DFT results

We ran HSE on intermetallic V7Co (Im-3m) and found that its N(E) within ~0.2 eV of EF is 0.880 states/eV per atom.
We ran r²SCAN on Rh5Ni2 (I4/mmm) (at 2 GPa) and found that its N(E) within ~0.2 eV of EF is 1.302 states/eV per atom, its spin polarization near the Fermi level is -16.48 % and its largest single-site spin moment (m_max) is 0.799 Bohr magnetons.